Simulation summary

Rh2 Ta1 (I4$_1$/amd, #141), (0 0 1)-oriented surface, 6.0 Å thick by DFT (LDA) → work function Φ 5.0 eV
Ir1 Pt1 Sc2 (P4/mmm, #123), (1 1 0)-oriented surface, 4.5 Å thick by DFT (r2SCAN) → surface energy γ 1.5 J m-2
SrReO3 (C2/m) by hybrid DFT (HSE06) → calculated energy band gap 1.8 eV
Cu1 Pd4 (Fmmm, #69) by PBEsol+DMFT → max. long-lived d moment (PM state) 0.119 μ_B, largest instantaneous d-shell magnetic moment 0.710 μ_B, quasiparticle mass enhancement 1/Z 1.179